Calculated properties

crystal, system, functional, minimum non-bonding separation of adsorbate As from surface H [Å], largest change in As-H bond length on adsorption [Å]
"AsH₃ at the mono-H-terminated Si(110) surface, one H per topmost Si", "intact molecule, surface coverage 0.80 nm^-2", r2SCAN+rVV10, 2.93, 0.002